Sc₂InAlN₄ [#166] / HSE06 / calculated largest energy gap near the Fermi level 2.569 eV / calculated gap between the highest occupied and lowest unoccupied levels 2.569 eV
(100)-oriented orthorhombic yttrium orthoaluminate surface, 5.3 Å thick film / PW91 / valence band maximum below the vacuum level 5.73 eV
TaC [F-43m], (110) surface, 6.7 Å film / LDA / average nearest-neighbor distance ⟨dNN⟩ 2.013 Å / film thickness measured between the outermost atomic centers 5.127 Å / minimum distance between any two atoms 1.997 Å
TaMo2ReS8 [Pmm2], neutral Re interstitial, 24-atom cell, from the pure elements / r2SCAN+rVV10 / defect formation enthalpy ΔHf 4.45 eV
(110)-oriented NiCu₂Al surface [#216], 8.1 Å thick film / PBEsol / surface energy γ 1.82 J m⁻²
(110)-oriented HfTa₂Mo₂C₅ surface [#12], 8.9 Å thick film / PBE / electronic density of states near the Fermi level (within about 0.2 eV) 0.422 states/eV per atom
GeBiSbSe₄ [#160] / r2SCAN+rVV10 (remark: doubtful: the gap is so narrow that the bands may be inverted) / electron effective mass m* 0.18 mₑ
(001)-oriented Pd₂Ni₃ surface [#12], 10.9 Å thick film / SevenNet-l3i5 (machine-learned potential) / surface energy γ 2.02 J m⁻²
(110)-oriented FeCo₂Ni₃ surface [#99], 3.5 Å thick film / AM05 / electronic density of states near the Fermi level (within about 0.2 eV) 1.425 states/eV per atom / electron spin polarization in an energy window around EF -72.92 % / highest spin moment of any atom 3.003 Bohr magnetons
(11-20)-oriented MgZnO₂ surface [#166], 9.0 Å thick film / PBEsol / average nearest-neighbor distance ⟨dNN⟩ 2.038 Å / film thickness measured between the outermost atomic centers 7.441 Å / minimum distance between any two atoms 1.993 Å
SnSSe [#8], ultrathin sheet, 1 monolayer / LDA (remark: doubtful) / valence band maximum below the vacuum level 6.29 eV
(11-20)-oriented CoAg surface [#187], 6.7 Å thick film / PBEsol / total magnetic moment per atom 0.84 μB per atom
Th₄As₃PTe₄ [#121] / PBEsol / bulk modulus B0 85 GPa
PtPd₂ [#164] / PBEsol (remark: doubtful) / electronic density of states near the Fermi level (within about 0.4 eV) 1.553 states/eV per atom
(110)-oriented MnRhP₄ surface [#10], 7.3 Å thick film / CHGNet 0.3.0 (machine-learned potential) / surface energy γ 0.56 J m⁻²
Mg2PCl [P-6m2] / r2SCAN / calculated smallest direct gap 1.684 eV
antifluorite Li2S [Fm-3m], (111) surface, 13.1 Å film / LDA / CBM depth below vacuum 1.36 eV
(11-20)-oriented NiAs-type chromium antimonide surface, 4.0 Å thick film / PBEsol / total magnetic moment per atom 1.51 μB per atom
Si2CN4 [Aea2] / PBE0@PBE / calculated band gap Eg 6.48 eV
HfZrGe2O8 [C2], neutral Ge vacancy (site 2 of 2), 24-atom cell, from the pure elements / PBEsol (remark: doubtful: it relaxed to a cell whose proportions differ from the given one's by over 8%) / defect formation enthalpy ΔHf 11.25 eV
WMo2Ge6 [C2/m], neutral Mo-on-Ge antisite (next to 5 Ge and 5 Mo), 27-atom cell, from the pure elements / r2SCAN (remark: doubtful: it includes the strain energy of another functional's geometry) / defect formation enthalpy ΔHf 2.31 eV
(110)-oriented TiTaSi₄ surface [#22], 8.3 Å thick film / PBE / electronic density of states near the Fermi level (within about 0.2 eV) 0.570 states/eV per atom
CdZnSSe [P3m1], (11-20) surface, 4.0 Å film / LDA / CBM depth below vacuum 3.43 eV
NaLiGa2Te4 [I-4], (100) surface, 13.5 Å film / PBEsol / average nearest-neighbor distance ⟨dNN⟩ 2.654 Å / film thickness measured between the outermost atomic centers 13.71 Å / minimum distance between any two atoms 2.516 Å
CdMgCl₄ [#12], ultrathin sheet, 1 monolayer / PBE+D3(BJ) / average nearest-neighbor distance ⟨dNN⟩ 2.546 Å / geometric thickness (center to center of the outermost atoms) 2.882 Å / lattice parameter a 3.728 Å / lattice parameter b 6.504 Å
SiO2, (10-10) film, about 7 Å thick, with Se for the outermost O / PBEsol / CBM depth below vacuum 4.70 eV
Cu₂NI [#5] / PBE+D4 / electronic density of states near the Fermi level (within about 0.2 eV) 0.715 states/eV per atom / Fermi velocity averaged over the Fermi surface 3.222 10⁵ m/s
SiGe5N8 [Pm], O substituting for N (site 4 of 8), 1 in 16 / PBEsol (remark: doubtful) / substitutional energy -0.44 eV
Au5CuSn6 [P-3m1] / SevenNet-l3i5 (machine-learned potential) / heat of formation -0.17 eV/atom
(11-20)-oriented HfTiSbP surface [#186], 5.6 Å thick film / PBE (remark: doubtful) / electronic density of states near the Fermi level (within about 0.2 eV) 0.392 states/eV per atom
Hf2ZrSe6 [C2/m] / PBE+D3(BJ) / heat of formation -1.34 eV/atom
Hf₂SnS₆ [#12], ultrathin sheet, thickness of 2 layers / PW91 / calculated band gap Eg 0.93 eV